{"compound": "the gas-phase dissociation Si2F6 → SiF3SiF2 + F", "system": "parent molecule: hexafluorodisilane", "method": "CCSD(T)//ωB97X-D3(BJ)", "remark": "not checked against measurements", "bond dissociation energy at 0 K [eV]": 6.91}
{"compound": "splitting of a free SiFBr3 molecule into neutral SiFBr2 and Br fragments", "method": "CCSD(T)//ωB97X-D3(BJ)", "remark": "not checked against measurements", "bond dissociation energy at 0 K [eV]": 3.92}
{"compound": "the gas-phase dissociation CH2CHO → CH2=C=O + H", "system": "parent molecule: vinoxy radical", "method": "PBE0-D3(BJ)//ωB97X-D3(BJ)", "remark": "not checked against measurements", "bond dissociation energy at 0 K [eV]": 1.54}
{"compound": "the gas-phase dissociation Htriaz → (CH3)2CHNN + NHiPr", "system": "parent molecule: 1,3-diisopropyltriazene", "method": "B2GP-PLYP-D3(BJ)//ωB97X-D3(BJ)", "remark": "not checked against measurements", "bond dissociation energy at 0 K [eV]": 1.91}
{"compound": "gas-phase dissociation YMe3 → YMe2 + CH3", "method": "B2GP-PLYP-D3(BJ)//ωB97X-D3(BJ)", "remark": "not checked against measurements", "bond dissociation energy at 0 K [eV]": 2.70}
{"compound": "gas-phase dissociation HfCl(NMe2) → HfCl + NMe2", "method": "B2GP-PLYP-D3(BJ)//ωB97X-D3(BJ)", "remark": "not checked against measurements; the spin-orbit correction may lower a closed shell slightly too much; spin-contaminated", "bond dissociation energy at 0 K [eV]": 4.24}
{"compound": "gas-phase dissociation GeMe3(NH2) → GeMe2(NH2) + CH3", "method": "ωB97M-V//ωB97X-D3(BJ)", "remark": "not checked against measurements", "bond dissociation energy at 0 K [eV]": 3.32}
{"compound": "the gas-phase dissociation MeOH → OCH3 + H", "system": "parent molecule: methanol", "method": "B2GP-PLYP-D3(BJ)//ωB97X-D3(BJ)", "remark": "not checked against measurements", "bond dissociation energy at 0 K [eV]": 4.33}